Computed values

We ran r2SCAN on a (001)-oriented surface of V₃Ti (#63) (8.4 Å film) and found that its average distance from each atom to its closest neighbor is 2.409 Å, its separation of the film's two opposite outermost atomic planes is 6.407 Å and its minimum nearest-neighbour distance is 2.324 Å.

We ran PBEsol on the (10-11) surface of GeSb2Te4 (R-3m) (3.7 Å film) and found that its average distance from each atom to its closest neighbor is 2.880 Å, its separation of the film's two opposite outermost atomic planes is 3.943 Å and its minimum nearest-neighbour distance is 2.834 Å.

We ran PBEsol on the (11-20) surface of InSbO3 (R3m) (5.9 Å film) and found that its average distance from each atom to its closest neighbor is 2.001 Å, its separation of the film's two opposite outermost atomic planes is 5.053 Å and its minimum nearest-neighbour distance is 1.945 Å.

We ran PBEsol on a (112̄0)-oriented surface of Cu₂NiCo (#166) (3.7 Å film) and found that its average distance from each atom to its closest neighbor is 2.345 Å, its separation of the film's two opposite outermost atomic planes is 2.427 Å and its minimum nearest-neighbour distance is 2.135 Å.